When substitutional selenium in cubic diamond (C) (defect charge +1, spin magnetic moment 1 μB) is calculated with PBEsol (partly with r2SCAN force constants) + T-matrix (remark: not checked against measurements; leaves out scattering by the defect's spin or reorientation; from a small supercell, whose images affect the defect strongly), the lowest phonon scattering resonance frequency (sharp or broad) from phase-shift analysis is 4.7 THz.

We ran PBEsol (partly with r2SCAN force constants) + T-matrix on a lithium dopant on a silicon site in 4H-SiC (polytype 4H, quasicubic silicon lattice site, charge-neutral with 3 unpaired electrons) (remark: not checked against measurements; leaves out scattering by the defect's spin or reorientation; the change in the bonds probably reaches beyond the atoms calculated; from a small supercell, whose images affect the defect strongly) and found that its lowest phonon scattering resonance frequency (sharp or broad) from phase-shift analysis is 6.4 THz.

We ran PBEsol (partly with r2SCAN force constants) + T-matrix on a calcium dopant on a gallium site in GaInZnO4 (space group #160) (ordered structure, -1 charge state) (remark: not checked against measurements; the defect's scattering is probably a little low; a charged defect's resonance can depend on the cell's size; the real, disordered material conducts heat much less well) and found that its lowest phonon scattering resonance frequency (sharp or broad) from phase-shift analysis is 2.3 THz.

When a silicon dopant on a nitrogen site in α-GaN (charge-neutral, 1 unpaired spin) is calculated with PBEsol (partly with r2SCAN force constants) + T-matrix (remark: not checked against measurements; leaves out scattering by the defect's spin or reorientation; the change in the bonds probably reaches beyond the atoms calculated; from a small supercell, whose images affect the defect strongly), the lowest phonon scattering resonance frequency (sharp or broad) from phase-shift analysis is 3.2 THz.

When substitutional rhodium in diamond cubic Si (space group #227) (net charge +1 e) is calculated with HSE06 (partly with r2SCAN force constants) + T-matrix (remark: not checked against measurements; from a small supercell, whose images affect the defect strongly), the lowest phonon scattering resonance frequency (sharp or broad) from phase-shift analysis is 2.6 THz.

When a bromine dopant on an oxygen site in B4 ZnO (net charge +1 e) is calculated with r2SCAN + T-matrix (remark: not checked against measurements; the defect's scattering is probably a little low; a charged defect's resonance can depend on the cell's size), the lowest phonon scattering resonance frequency (sharp or broad) from phase-shift analysis is 2.1 THz.

When a tantalum dopant on an indium site in wurtzite InN (space group #186) (net charge +2 e) is calculated with PBEsol (partly with r2SCAN force constants) + T-matrix (remark: not checked against measurements; the defect's scattering is probably a little low; a charged defect's resonance can depend on the cell's size; from a small supercell, whose images affect the defect strongly; the host's gap nearly or wholly closes in this functional), the lowest phonon scattering resonance frequency (sharp or broad) from phase-shift analysis is 5.5 THz.

We ran r2SCAN + T-matrix on an yttrium dopant on a magnesium site in periclase (MgO) (net charge +1 e) (remark: not checked against measurements; the defect's scattering is probably a little low; a charged defect's resonance can depend on the cell's size) and found that its lowest phonon scattering resonance frequency (sharp or broad) from phase-shift analysis is 5.6 THz.